{"formula": "intermetallic ZrAu", "sg": "P4/mmm, No. 123", "case": "Ag on the Au site (AgAu), 1 in 16", "xc": "DFT (r2SCAN)", "substitution energy [eV]": 0.96}
{"formula": "intermetallic Zr4NbZn5", "sg": "P4/mmm, No. 123", "case": "neutral Zn vacancy (VZn) (site 3 of 3), 40-atom cell", "xc": "DFT (r2SCAN)", "DOS within ~0.4 eV of E_F [states/eV per atom]": 0.626}
{"formula": "intermetallic CrFeCo2", "sg": "P4/mmm, No. 123", "case": "neutral Cr vacancy (VCr), 32-atom cell, from the pure elements", "xc": "MACE-MPA-0 (machine-learned potential)", "formation energy [eV]": 1.78}
{"formula": "cesium rubidium thallium chloride (Cs3RbTl2Cl10)", "sg": "Pmm2, No. 25", "xc": "hybrid DFT (HSE06)", "mean nearest-neighbour (NN) distance of rubidium for a coordination number of 10 [Å]": 3.737}
{"formula": "O6SrTeZr", "sg": "P312, No. 149", "case": "neutral Li interstitial (Li(i)), 27-atom cell", "xc": "TASK", "calculated largest E_g near the Fermi energy [eV]": 3.848, "calculated HOMO-LUMO energy gap ΔE_HL [eV]": 0.000}
{"formula": "intermetallic Hf2Co7NiGa6", "sg": "Fmm2, No. 42", "xc": "DFT (r2SCAN)", "density ρ [g cm⁻³]": 10.39, "avg. NN distance r_NN [Å]": 2.497, "unit-cell parameter a [Å]": 8.062, "b-axis length [Å]": 8.068, "lattice constant c [Å]": 12.25, "mean nearest-neighbour (NN) distance of cobalt for a coordination number of 14 [Å]": 2.699}
{"formula": "Cd4Hg2Se5Te", "sg": "P3m1, No. 156", "xc": "hybrid DFT (HSE06)", "calculated largest E_g near the Fermi energy [eV]": 0.346, "calculated HOMO-LUMO energy gap ΔE_HL [eV]": 0.346}
{"formula": "(110)-oriented intermetallic Ti5CrRh4 surface", "sg": "P4/mmm, No. 123", "case": "4.2 Å film", "xc": "HSE12", "remark": "doubtful: it includes the strain energy of another functional's geometry", "γ_surf [J/m^2]": 2.20}
{"formula": "niobium germanide (Nb10Ge7)", "sg": "P-31m, No. 162", "xc": "DFT-PBEsol", "calculated E_gap [eV]": 0.00}
{"formula": "intermetallic Sr2Cu4Ga3Sn", "sg": "P-4m2, No. 115", "case": "Pd on the Cu site (PdCu) (site 3 of 3), 25% Pd", "xc": "rev-vdW-DF2", "DOS within ~0.4 eV of E_F [states/eV per atom]": 0.481}
{"formula": "potassium hexafluoroplatinate(V) (KPtF6)", "sg": "R-3m, No. 166", "case": "(11-20) surface, 11.4 Å film", "xc": "DFT (r2SCAN)", "E_vac − E_F [eV]": 8.60}
{"formula": "Ca2MgPt2", "case": "(100) film, about 9 Å thick", "xc": "DFT (r2SCAN)", "E_vac − E_F [eV]": 3.23}
{"formula": "intermetallic Ta24MoW11", "sg": "Cm, No. 8", "xc": "DFT (r2SCAN)", "DOS within ~0.4 eV of E_F [states/eV per atom]": 0.921}
{"formula": "intermetallic YMnNi4", "sg": "F-43m, No. 216", "case": "Ca on the Y site (CaY), 1 in 4", "xc": "DFT-PBEsol", "DOS within ~0.4 eV of E_F [states/eV per atom]": 0.854, "spin polarization near E_F [%]": -34.33, "net spin magnetization integrated over the cell [Bohr magnetons]": 22.32, "largest local spin magnetic moment μ_spin [Bohr magnetons]": 3.950}
{"formula": "C15 Cr2Ti", "case": "Si on the Ti site (SiTi), 1 in 8", "xc": "DFT (r2SCAN)", "unit-cell parameter a [Å]": 6.788, "average distance from the dopant site to its 16 nearest neighbors [Å]": 2.828, "relative change in volume per atom [%]": -1.534}
{"formula": "yttrium aluminum carbide (YAlC)", "sg": "Cmcm, No. 63", "case": "(110) surface, 6.5 Å film", "xc": "PET-OMAD-S (machine-learned potential)", "γ_surf [J/m^2]": 1.95}